DFT results

HSE06 run on Ta2Rh2In [I4/mmm], (001) surface, 8.4 Å film (remark: doubtful: it includes the strain energy of another functional's geometry) finished: surface energy σ = 4.04 J/m²
r²SCAN+SOC run on Hf2CN [P4/nmm], (110) surface, 11.4 Å film (remark: doubtful: it includes the strain energy of another functional's geometry) finished: surface energy σ = 1.76 J/m²
WC run on (100) RbMgBi surface [P4/nmm, tetragonal], d_slab = 9.9 Å (remark: doubtful: it includes the strain energy of another functional's geometry) finished: surface energy σ = 0.39 J/m²
HISS run on (010) LiLa2NbO6 surface [P21/c, monoclinic], d_slab = 8.6 Å (remark: doubtful: it includes the strain energy of another functional's geometry) finished: surface energy σ = 1.09 J/m²
PBEsol run on (110) Y4Au5In surface [P4/mmm, tetragonal], d_slab = 10.0 Å finished: surface energy σ = 0.96 J/m²
PBEsol run on (100) Sc5Sb4S surface [I4/mmm, tetragonal], d_slab = 8.1 Å finished: surface energy σ = 1.08 J/m²
mBEEF run on MgZrPdCu [F-43m], (110) surface, 9.1 Å film (remark: doubtful: it includes the strain energy of another functional's geometry) finished: surface energy σ = 1.40 J/m²
MACE-MPA-0 (machine-learned potential) run on (110) CaMgY2 surface [P4/mmm, tetragonal], d_slab = 7.9 Å finished: surface energy σ = 0.68 J/m²
PBEsol run on (100) Sr2Pd4As3 surface [I-4m2, tetragonal], d_slab = 4.3 Å finished: surface energy σ = 1.10 J/m²
PBEsol run on (100) CsAgBiCl6 surface [C2, monoclinic], d_slab = 10.7 Å finished: surface energy σ = 0.11 J/m²
r2SCAN run on (010) Sc2Te3 surface [P21/m, monoclinic], d_slab = 6.1 Å finished: surface energy σ = 0.65 J/m²
r2SCAN run on (110) beta-RbCrCl3 surface [C2/m, monoclinic], d_slab = 12.0 Å (remark: not the ground state) finished: surface energy σ = 0.10 J/m²
HSE06 run on Rh2O3(II), (100) surface plane, d_slab = 7.2 Å finished: surface energy σ = 1.42 J/m²
HISS run on Co3Al2Si [P4/mmm], (110) surface, 5.9 Å film (remark: doubtful: it includes the strain energy of another functional's geometry) finished: surface energy σ = 1.68 J/m²
HSE06 run on InAlSe2 [Cc], (010) surface, 13.0 Å film (remark: doubtful: it includes the strain energy of another functional's geometry) finished: surface energy σ = 0.20 J/m²
BLYP run on (110) OsRuP4 surface [P2/m, monoclinic], d_slab = 5.0 Å (remark: doubtful: it includes the strain energy of another functional's geometry) finished: surface energy σ = 0.60 J/m²
vdW-DF run on Ir4Ni [R-3m], (10-11) surface, 7.0 Å film (remark: doubtful: it includes the strain energy of another functional's geometry) finished: surface energy σ = 2.78 J/m²
PET-OMAD-S (machine-learned potential) run on Zn2GeTe4 [I-42m], (101) surface, 16.0 Å film finished: surface energy σ = 0.28 J/m²
PBEsol run on PtNiAl2 [Fm-3m], (110) surface, 6.3 Å film finished: surface energy σ = 1.48 J/m²
PBEsol run on (001) V2Rh3 surface [Immm, orthorhombic], d_slab = 6.9 Å finished: surface energy σ = 2.50 J/m²
PBEsol run on (11-20) BaSrPtGe surface [R3m, rhombohedral], d_slab = 8.8 Å finished: surface energy σ = 0.65 J/m²
r²SCAN+D3(BJ) run on (110) Sc4TiIr5 surface [P4/mmm, tetragonal], d_slab = 8.7 Å finished: surface energy σ = 2.45 J/m²
MACE-MPA-0 (machine-learned potential) run on (001) SrRh2As2 surface [P21/c, monoclinic], d_slab = 16.7 Å finished: surface energy σ = 0.73 J/m²
SevenNet-0 (machine-learned potential) run on (001) Pt6Cu5As surface [Immm, orthorhombic], d_slab = 11.8 Å finished: surface energy σ = 1.75 J/m²
PBEsol run on (10-11) CaMg3 surface [P63/mmc, hexagonal], d_slab = 7.9 Å finished: surface energy σ = 0.70 J/m²
PET-OMat-S (machine-learned potential) run on (110) Hf5Fe4Cu surface [P4/mmm, tetragonal], d_slab = 8.7 Å finished: surface energy σ = 1.88 J/m²
PBEsol run on (11-20) CsYMnBr6 surface [P312, trigonal], d_slab = 14.0 Å finished: surface energy σ = 0.15 J/m²
HSE06 run on BiSb3Se6 [P21/m], (010) surface, 8.0 Å film finished: surface energy σ = 0.11 J/m²
HISS run on (110) Cr5Mn surface [C2/m, monoclinic], d_slab = 10.6 Å (remark: doubtful: it includes the strain energy of another functional's geometry) finished: surface energy σ = 4.10 J/m²
rev-vdW-DF2 run on B2PSb [R3m], (11-20) surface, 8.6 Å film (remark: doubtful: it includes the strain energy of another functional's geometry) finished: surface energy σ = 1.21 J/m²
HSE12s run on (100) ordered Ta0.5Nb0.5W3 surface [Imm2, orthorhombic], d_slab = 7.9 Å (remark: doubtful: it includes the strain energy of another functional's geometry) finished: surface energy σ = 4.27 J/m²
HSE06 run on (100) Ba2SnBi2 surface [P4/mbm, tetragonal], d_slab = 8.4 Å (remark: doubtful: it includes the strain energy of another functional's geometry) finished: surface energy σ = 0.41 J/m²